compound	space group	case	functional	remark	result
substitutional Ru at a lattice site 1.9 Å below the ferromagnetic Co(0001) surface	-	-	r2SCAN+rVV10 on rescaled rev-vdW-DF2 geometries	the same calculation in rev-vdW-DF2 missed its lab check on pure metals	E_sub (Ru from Ru(s), Co to FM Co(s)) 0.73 eV; segregation energy ΔE_seg referenced to a like site 4.0 Å beneath the surface (negative values favour this site) 0.08 eV
Si(001)-2×1 with all other surface sites capped by H	-	band of the wag of SiH2 bonded to Ge and Si (one mode per cell) at the reacting site after the step Si2H6(g) → Si2H5* + H* (at the two atoms of one dimer (bare Si and bare Ge)), in-plane cell area of 2.4 nm²	rev-vdW-DF2	not checked against measurements; the product may have lower forms	out-of-plane IR intensity per cell 45 km/mol
amorphous oxide of In and Ga in the atomic ratio 1:2	-	Ga atom (bonded to 4 O; 3.94 Å from the defect) at an O vacancy holding two H (charge +2; as one H on metal and a hydroxyl; the missing O was bonded to 4 Ga; nearest metals Ga at 1.8 Å, Ga at 2.0 Å, Ga at 2.2 Å, Ga at 2.2 Å and Ga at 3.3 Å)	LAK on r2SCAN geometries	such values missed their lab check; a learned potential made the glass	NQCC C_Q for Ga-71 -15.6 MHz
solid In3(C2H6Sb)3(Me)6 (C2H6Sb has SMILES [CH3][Sb-][CH3])	-	crystalline molecular solid, P21/c symmetry, primitive-cell Z = 4	rev-vdW-DF2	this method missed its lab check on differences between like compounds; melting and decomposition are ignored; this method overstates metal-organics' vapor pressures, on average over tenfold; a very soft mode may overstate the entropy and pressure; this functional's sublimation energies depend on the pseudopotentials	vapour pressure at 25 °C expressed as log₁₀(p/Pa) -3.0; vapour pressure at 50 °C expressed as log₁₀(p/Pa) -1.0; vapour pressure at 100 °C expressed as log₁₀(p/Pa) 2.2; vapour pressure at 150 °C expressed as log₁₀(p/Pa) 4.7; equilibrium sublimation temperature at p = 1 Torr 371 K
vacuum-separated HfO2 (001) slab containing 6 cation planes and constructed from the tetragonal structure (space group P42/nmc)	-	orientation given for a 3.6 × 3.6 × 5.2 Å bulk cell, top and bottom each with 1 × (O exchanged for 2 F) per 25 Å²	PBEsol on r2SCAN+rVV10 geometries	not checked against measurements; the film left that phase as it relaxed, and what it became depends on the search	area-normalized excess energy ΔE/2A (average of both faces, relative to the crystal and free HF and H2O at 0 K) -0.210 J m-2; energy above the monoclinic bulk (space group P21/c), with HF and H2O referenced to the free molecules at 0 K 79.2 meV per cation; surface reaction energy for HF on the bare film, per O swapped for 2 F with H2O eliminated (negative if downhill) -2.625 eV; abs. face-to-face vacuum-level offset 0.00 eV
In-Ga-Zn oxide (amorphous, 1:3:6 metal atomic ratio)	-	O atom (bonded to 1 Ga and 2 Zn at 1.80 to 1.96 Å), quenched sample no. 3, free of defects	HSE06 on r2SCAN geometries	such values missed their lab check; a learned potential made the glass	¹⁷O quadrupole coupling C_Q (eQV_zz/h) 4.32 MHz
amorphous Si3N4 film surface with NH2 and NH site densities of 4.3 and 4.3 nm⁻², respectively	-	reaction [C4H10N]H* + HfCp(NMe2)3 → [C4H10N]Hf(C5H5)(NMe2)2* + HNMe2 (HfCp(NMe2)3 = (cyclopentadienyl)tris(dimethylamido)hafnium) at a full inhibitor layer of butylamine (bound by BuNH2 → C4H11N*; 1.7 per nm²), surface cell area 1.16 nm², p = 10 Pa	transition-state theory on optB88-vdW//r2SCAN+rVV10	not checked against measurements; a product has no bond to the surface, and might desorb; an unconfirmed saddle; its edge-sharing tetrahedra may be unusually reactive; one patch of a glass that a learned potential made; other bonds change too; the slab has a lower form; with estimated vibrations	log10 of the net turnover frequency in s⁻¹ at 150 °C, neglecting competing reactions 0.1; log10 of the net turnover frequency in s⁻¹ at 250 °C, neglecting competing reactions -0.5; log10 of the net turnover frequency in s⁻¹ at 350 °C, neglecting competing reactions -0.9
defect complex of W_Ga and H near the interface of amorphous Al2O3 on amorphous InGaZnO4	-	at a depth of 2.4 Å in amorphous InGaZnO4 from interface 1	r2SCAN	one site in one model; this method missed its lab check	O–H bond length in charge state +4 0.991 Å; harmonic O-H stretch wavenumber, charge state +4 3231 cm-1; anharmonically corrected O-H stretching frequency, q = +4 2897 cm-1; harmonic O-D stretch wavenumber at charge state +4 2352 cm-1; anharmonic fundamental O–²H stretch wavenumber, charge state +4 2179 cm-1
orthorhombic PtSi	Pnma, orthorhombic	unsupported (010) film with a thickness of 0.72 nm, made, 4-atomic-layer film with current flowing along [100] at 300 K	PBEsol + non-self-consistent spin-orbit coupling on rescaled r2SCAN geometries	not checked against measurements	Sharvin conductance per width GSh/W at a Fermi-level offset of -0.2 eV 4.34 G₀/nm; Sharvin conductance per width GSh/W at a Fermi-level offset of -0.1 eV 4.88 G₀/nm; Sharvin conductance per width GSh/W at a Fermi-level offset of +0.1 eV 4.13 G₀/nm; Sharvin conductance per width GSh/W at a Fermi-level offset of +0.2 eV 3.99 G₀/nm
amorphous InGaZnO4 (cooled at 3 K/ps)	-	Ga atom (bonded to 4 O; to 5 O without the defect; 3.31 Å from the defect) at an O vacancy holding one H (charge +1; as H on metal; the missing O was bonded to 1 In, 1 Ga and 2 Zn; nearest metals Zn at 1.7 Å, Zn at 1.8 Å, Ga at 2.1 Å, In at 3.0 Å and Zn at 3.2 Å)	LAK on r2SCAN geometries	such values missed their lab check; a learned potential made the glass; includes a lasting rearrangement of the glass	NQCC C_Q for Ga-71 14.1 MHz
the gas-phase reaction Zr(MeCp)2Me(OMe) + NH3 → Zr(MeCp)Me(NH2)(OMe) + MeCpH	-	-	CCSD(T)//PBE0-D3(BJ)	not checked against measurements	heat of reaction at 298 K (ΔH, negative if exothermic) 92.4 kJ mol⁻¹
cubic IrAl	Pm-3m, cubic	random distribution of aluminum vacancies, 11.8 defects per 100 lattice sites, i.e. 24% of the Al sublattice	PBEsol	-	typical Al–Al NN distance 2.87 Å; typical distance d(Al–Ir) to the closest Ir atom 2.51 Å; typical Ir–Ir NN distance 2.83 Å
uncovered (111) face of copper	-	Si atom (bonded to 3 H and N, and to 2 Cu of the surface) of intact adsorbed SiH3(NiPr2), surface concentration Γ = 1.14 nm⁻²	r2SCAN ΔSCF on r2SCAN+rVV10 geometries	not checked against measurements; at best metastable, as a reacted form is lower	Si 2p3/2 binding energy shift relative to Si bonded to 3 H and N in gas-phase SiH3(NiPr2), with the work function of the adsorbate-free surface added -1.10 eV; initial-state part of the Si 2p3/2 shift (relative to Si bonded to 3 H and N in gaseous SiH3(NiPr2), after adding the adsorbate-free surface's work function) 1.91 eV; final-state (screening) part of the Si 2p3/2 shift (relative to Si bonded to 3 H and N in gaseous SiH3(NiPr2), after adding the adsorbate-free surface's work function) -3.01 eV
gas-phase dissociation TeH(NEtMe)⁺ → Te(NEtMe) + H⁺	-	-	ωB97M-V//ωB97X-D3(BJ)	not checked against measurements; the ion is at best metastable	fragmentation energy at 0 K 8.55 eV
the reaction C2H5* → C2H4* + H* on Si-terminated NbSi2(10-12)	-	-	harmonic transition-state theory on RPBE//rev-vdW-DF2	the barrier may be too low, as DFT didn't follow the whole path	decadic logarithm of the forward rate coefficient in s⁻¹ at 200 °C -3.6; decadic logarithm of the forward rate coefficient in s⁻¹ at 300 °C -0.7; decadic logarithm of the forward rate coefficient in s⁻¹ at 400 °C 1.3; lg(k_rev/s⁻¹) at 300 °C, site-normalised, unit coverages 2.5
beta-Ga2O3	C2/m	Li on Ga's site next to Li on Ga's site, in its lowest form at each charge	HSE06	not checked against measurements	relaxation volume in charge state -1 with the Fermi level at the valence band maximum 6.5 Å³; trace of the relaxation volume tensor for q = -1, EF at the CBM -0.9 Å³
gaseous Rh(O2CH)2	-	name: bis(formato)rhodium	CCSD(T)//ωB97X-D3(BJ)	not checked against measurements	VIE 9.41 eV; VEA 1.98 eV; EA_ad 2.05 eV; E(neutral) − E(anion) at the anion's equilibrium geometry 2.31 eV
Mo(C2H4)(CO)4⁺ → C2H4⁺ + Mo(CO)4 (gas phase)	-	-	ωB97M-V//ωB97X-D3(BJ)	not checked against measurements; far from the other functionals	fragmentation energy at 0 K 4.11 eV
amorphous oxide of In and Zn in the atomic ratio 1:3	-	O atom (bonded to 4 Zn; 3.45 Å from the defect) at an O vacancy holding one H (charge +1; as H on metal; the missing O was bonded to 4 Zn; nearest metals Zn at 1.7 Å, Zn at 2.0 Å, Zn at 2.4 Å, Zn at 2.6 Å and Zn at 3.4 Å)	r2SCAN	not checked against measurements; a learned potential made the glass; includes a lasting rearrangement of the glass; without the cell's charged background, about 0.2 eV higher per unit of positive charge; with the core hole its sign may differ	O 1s binding energy shift in the initial-state approximation, relative to the O mean in the pristine film 0.22 eV; O 1s BE shift (initial state only, same atom, defective minus pristine) 0.15 eV
3C-SiC	-	bromine incorporated on the carbon sublattice	r2SCAN with HSE06 band edges + a hydrogenic model with r2SCAN's band mass	-	ε(1+/0) − Ev 2.19 eV; Ec − ε(1+/0) 0.04 eV
the gas-phase dissociation Zn(NEtMe)⁻ → Zn + NEtMe⁻	-	-	ωB97M-V//ωB97X-D3(BJ)	not checked against measurements	fragmentation energy at 0 K 1.16 eV
amorphous In-Ga-Zn oxide (In:Ga:Zn = 2:2:1)	-	H atom (of a hydroxyl; nearest O at 0.980 and 1.79 Å; its O has In at 2.15 Å (which has 5 O), In at 2.22 Å (7 O)) at interstitial H (charge -1; as a hydroxyl; nearest metals Zn at 2.4 Å, In at 2.7 Å, In at 2.8 Å, Ga at 2.9 Å and In at 3.1 Å)	LAK on r2SCAN geometries	such values missed their lab check, which had only other elements; a learned potential made the glass; metals trap two of the electrons, and in HSE06 such forms are almost never as stable as charge +1	NQCC C_Q for ²H 0.241 MHz; asymmetry parameter η of the electric field gradient tensor 0.04
Ta2O5 in the amorphous state	-	reaction Ta-O + H2O → Ta-OH + H-O of one molecule with one Ta-O bond, single 1.85 Å bond picked for low TS energy, attacked Ta 5-fold coordinated by O, leaving O 2-fold coordinated by Ta, bond angle at that O 134°	transition-state theory on r2SCAN+rVV10	not checked against measurements; a learned potential made the glass; other bonds change too; the attacked bond doesn't fully break; a higher saddle may lie on the way; no tunnelling or back reaction	log10(A/s⁻¹) at 25 °C (ZPE term included in A) 14.5; log10(A/s⁻¹) at 400 °C (ZPE term included in A) 13.7; log10(A/s⁻¹) at 900 °C (ZPE term included in A) 13.4
a-Al2O3 with OH coverage of 7.2 nm⁻²	-	I atom (bonded to Hf; one of 3 alike) of intact adsorbed HfI4, surface concentration Γ = 0.90 nm⁻²	r2SCAN ΔSCF on r2SCAN+rVV10 geometries	its lab check passed, but had no case like this; one small patch, and a learned potential made the glass; the surface is metastable, as it has a lower form; a bond of the surface opens	I 3d5/2 core ionization energy (relative to the vacuum level of the surface with no adsorbate, calibrated using one experimental peak) 623.30 eV